First-principles data

Ni2Sr3O5 in No. 65 by DFT-LDA (remark: doubtful: it includes the strain energy of another functional's geometry) -> ΔEf -2.4 eV atom⁻¹
BiHfCa2O6 in No. 146 by rMS-RPBEl -> ΔEf -2.4 eV atom⁻¹
Co7Ti2 in No. 12 by DFT (r2SCAN) (remark: doubtful) -> ΔEf -0.2 eV atom⁻¹
AgLi5O4 in No. 12 by DFT (PBEsol) -> ΔEf -1.5 eV atom⁻¹
AlPd5 in No. 59 by DFT-LDA (remark: doubtful: it includes the strain energy of another functional's geometry) -> ΔEf -0.4 eV atom⁻¹
SrRaSTe in No. 160 by MS1 -> ΔEf -2.0 eV atom⁻¹
Mg2ZnAl in P63/mmc by DFT (PBEsol) -> ΔEf 0.0 eV atom⁻¹
Cr3V5 in No. 123 by DFT (PBEsol) -> ΔEf -0.1 eV atom⁻¹
In3VTi4 in No. 139 by hybrid DFT (HSE06) -> ΔEf -0.1 eV atom⁻¹
Zn6HfY5 in No. 71 by DFT (r2SCAN) -> ΔEf -0.3 eV atom⁻¹
Cu5RhMo2 in No. 38 by DFT (PBEsol) -> ΔEf 0.2 eV atom⁻¹
Mg2C3 in No. 58 by DFT-LDA (remark: doubtful: it includes the strain energy of another functional's geometry) -> ΔEf 0.2 eV atom⁻¹ [experiment: formation enthalpy 79.5 kJ/mol (298 K)]
Zr4AuIn3 in P4/mmm by rVV10 (remark: doubtful: it includes the strain energy of another functional's geometry) -> ΔEf -0.3 eV atom⁻¹
ZnRb2Cl2Br2 in No. 139 by DFT-LDA -> ΔEf -1.8 eV atom⁻¹
ZnSnMgSe3 in No. 156 by DFT (PBEsol) -> ΔEf -0.7 eV atom⁻¹
SnCo7 in No. 225 by LAK (remark: doubtful: it includes the strain energy of another functional's geometry) -> ΔEf 0.1 eV atom⁻¹
PuCs2O2Br4 in No. 12 by SevenNet-0 (machine-learned potential) -> ΔEf -2.0 eV atom⁻¹
CsRbPtH4 in I-4m2 by RPA@r²SCAN -> ΔEf -0.4 eV atom⁻¹
CuCoTi in No. 63 by DFT (PBEsol) -> ΔEf -0.3 eV atom⁻¹
Zn4Pb4Se2Te3S3 in No. 6 by DFT (PBEsol) -> ΔEf -0.4 eV atom⁻¹
ordered NaBr0.5I0.5 in No. 123 by SevenNet-l3i5 (machine-learned potential) -> ΔEf -1.5 eV atom⁻¹
Ni2Pt2CoMn in No. 3 by DFT (PBEsol) -> ΔEf -0.1 eV atom⁻¹
Hg3Cd3Zn2Se2Te6 in No. 1 by MACE-MPA-0 (machine-learned potential) -> ΔEf -0.4 eV atom⁻¹
C10H16N2O3Te4 in No. 15 by HSE06+D3(BJ) -> ΔEf 0.0 eV atom⁻¹
YLaLi2S4 in No. 119 by WC -> ΔEf -2.0 eV atom⁻¹
Hg2Zn2SSe3 in No. 113 by DFT (r2SCAN) -> ΔEf -0.5 eV atom⁻¹
TaPtF6 in No. 12 by DFT-LDA (remark: doubtful: it includes the strain energy of another functional's geometry) -> ΔEf -2.5 eV atom⁻¹
AgPt3 in No. 25 by SevenNet-l3i5 (machine-learned potential) -> ΔEf 0.0 eV atom⁻¹
Bi4La2O9 in No. 5 by MACE-MPA-0 (machine-learned potential) -> ΔEf -2.1 eV atom⁻¹
Zn2Os4HfGe in No. 123 by DFT-LDA (remark: doubtful: it includes the strain energy of another functional's geometry) -> ΔEf 0.0 eV atom⁻¹
BiGd4SbC4 in No. 123 by hybrid DFT (HSE06) -> ΔEf 0.4 eV atom⁻¹
Tl4Rh3 in No. 166 by DFT (PBEsol) -> ΔEf 0.1 eV atom⁻¹